Ca2MgIn6 [P-3m1] was studied in rev-vdW-DF2 (remark: doubtful), where its electronic DOS in a window of about ±0.2 eV centered on the Fermi energy equals 0.395 states/eV per atom.

Within rev-vdW-DF2, Hf5Te4 [I4/m] is found to have an electronic DOS in a window of about ±0.2 eV centered on the Fermi energy of 0.588 states/eV per atom.

the (001) K2IrO4 surface [C2/m] (5.8 Å thin film) was studied in BEEF-vdW, where its electronic DOS in a window of about ±0.2 eV centered on the Fermi energy equals 0.571 states/eV per atom, its electron spin polarization in an energy window around E_F equals 97.10 % and its maximum spin magnetic moment on a single atom equals 0.476 μ_B.

the (100) TaPd3 surface [P21/m] (9.5 Å thin film) was studied in HISS, where its electronic DOS in a window of about ±0.2 eV centered on the Fermi energy equals 0.398 states/eV per atom.

Within LDA, the (100) RuFeSi surface [Cmcm] (5.7 Å thin film) is found to have an electronic DOS in a window of about ±0.2 eV centered on the Fermi energy of 1.033 states/eV per atom, an electron spin polarization in an energy window around E_F of -35.94 % and a maximum spin magnetic moment on a single atom of 2.376 μ_B.

Within r²SCAN+SOC, CaY8 [I4/mmm] is found to have an electronic DOS in a window of about ±0.2 eV centered on the Fermi energy of 1.744 states/eV per atom.

Within HSE06, the (10-11) Sc3Zr2N4 surface [R-3m] (11.0 Å thin film) is found to have an electronic DOS in a window of about ±0.2 eV centered on the Fermi energy of 0.358 states/eV per atom.

the (10-10) Sc4RhAu2Ag surface [R-3m] (6.8 Å thin film) was studied in PBEsol, where its electronic DOS in a window of about ±0.2 eV centered on the Fermi energy equals 0.832 states/eV per atom.

Within r2SCAN, the (110) Sc5RhGa4 surface [P4/mmm] (7.0 Å thin film) is found to have an electronic DOS in a window of about ±0.2 eV centered on the Fermi energy of 0.928 states/eV per atom.

Within r2SCAN, a film with its surfaces parallel to the (100) planes of Sc4Ga2O (thickness t ≈ 8 Å (ordered-cell indices), Y substitution at the outermost Sc sites) is found to have an electronic DOS in a window of about ±0.2 eV centered on the Fermi energy of 0.607 states/eV per atom.

the (11-20) BaCu surface [R-3m] (8.7 Å thin film) was studied in r²SCAN+SOC, where its electronic DOS in a window of about ±0.2 eV centered on the Fermi energy equals 0.679 states/eV per atom.

the (110) Ti2NbCN2 surface [I4mm] (6.4 Å thin film) was studied in PBEsol (remark: doubtful), where its electronic DOS in a window of about ±0.2 eV centered on the Fermi energy equals 0.420 states/eV per atom.

Within PBEsol, zirconium monogermanide [Cmcm] is found to have an electronic DOS in a window of about ±0.2 eV centered on the Fermi energy of 0.323 states/eV per atom and an average Fermi velocity of 4.084 10⁵ m/s.

Within r2SCAN, the (100) BaCoRhGe2 surface [I-4m2] (4.1 Å thin film) is found to have an electronic DOS in a window of about ±0.2 eV centered on the Fermi energy of 0.673 states/eV per atom.

Within r2SCAN, a two-dimensional structure of vanadium(IV) selenide [P63/mmc] (layer count 2) is found to have an electronic DOS in a window of about ±0.2 eV centered on the Fermi energy of 0.345 states/eV per atom, an electron spin polarization in an energy window around E_F of 62.76 % and a maximum spin magnetic moment on a single atom of 1.271 μ_B.

A film with its surfaces parallel to the (010) planes of La3Bi7 (t ≈ 13 Å, outermost Bi atoms replaced with Sn) was studied in BEEF-vdW (remark: doubtful), where its electronic DOS in a window of about ±0.2 eV centered on the Fermi energy equals 0.728 states/eV per atom.

Within mBEEF, a film with its surfaces parallel to the (0001) planes of Mn3Fe (thickness ≈ 12 Å, indexed as {0001} in the underlying hexagonal cell, Sn substituted for the outermost Fe) is found to have an electronic DOS in a window of about ±0.2 eV centered on the Fermi energy of 1.081 states/eV per atom.

MgZr2Sn [I4/mmm] was studied in r2SCAN, where its electronic DOS in a window of about ±0.2 eV centered on the Fermi energy equals 0.559 states/eV per atom and its average Fermi velocity equals 4.509 10⁵ m/s.

Within HSE06, the (001) Ta5Sb4 surface [I4/m] (3.5 Å thin film) is found to have an electronic DOS in a window of about ±0.2 eV centered on the Fermi energy of 0.777 states/eV per atom.

the (10-10) Mg2Pd3Sb surface [P-3m1] (7.8 Å thin film) was studied in PBEsol, where its electronic DOS in a window of about ±0.2 eV centered on the Fermi energy equals 0.393 states/eV per atom.

Within r2SCAN, a film with its surfaces parallel to the (100) planes of ZrVSb (~8 Å thick, indexed on the ordered crystal's axes) (remark: doubtful: the cells may be in different spin or electronic states, so their differences needn't come from the stated change) is found to have an electronic DOS in a window of about ±0.2 eV centered on the Fermi energy of 0.668 states/eV per atom.

Within r²SCAN+SOC, Au3In4Sn2 [I-4m2] (remark: doubtful) is found to have an electronic DOS in a window of about ±0.2 eV centered on the Fermi energy of 0.288 states/eV per atom.

Within HSE06, the (11-20) CaYRh4Sn2 surface [P-6m2] (8.9 Å thin film) is found to have an electronic DOS in a window of about ±0.2 eV centered on the Fermi energy of 0.420 states/eV per atom.

The (101) surface of CaZn4Al2 [I4/mmm] (12.3 Å film) was studied in optB88-vdW (remark: doubtful), where its electronic DOS in a window of about ±0.2 eV centered on the Fermi energy equals 0.450 states/eV per atom.